DFT results

Calculations on the etch reaction LiF(s) + pyridine(g) → LiF(py)(g) (py = pyridine) of bulk LiF (Fm-3m) with RPBE//r2SCAN+rVV10 (remark: only r2SCAN+rVV10 has a lab check's verdict) yield an energy change of the overall reaction per etched atom of 1.51 eV. Calculations on Bi on Hf's site in monoclinic HfO2 (P21/c) (in its lowest form at each charge) with DFT (r2SCAN) (remark: not checked against measurements) yield a lowest principal elastic dipole moment at charge -1 and EF = Ev (positive sign: defect expands the lattice) of 12.5 eV, a second-largest principal value of the elastic dipole tensor Pij at q = -1 with the Fermi level at the valence band edge (positive sign for expansion) of 16.2 eV and a maximum principal elastic dipole, charge -1, EF − E_VBM = 0 (positive for expansion) of 20.0 eV.